First-principles data

Formula & Case & Functional & Remark & Defect–domain-wall binding energy (positive = attractive) [eV] & Magnitude of the defect energy difference between the two domains [eV] \\
\hline
substitutional sulfur at the O site in the 180° polarization domain wall lying on (010) in Pca2_1 Hf₀.₅Zr₀.₅O₂ & with the tetragonal pattern reversed and the polar layers in register, which is locally Pbca, cations ordered in planes that alternate along c, charge 0, defect at (0.25, 0.75, 0.25) of the non-polar parent's cell, 3-fold O site, one defect per 53 Å² of wall & PBEsol on r2SCAN+rVV10 geometries & not checked against measurements & 0.061 & 0.000 \\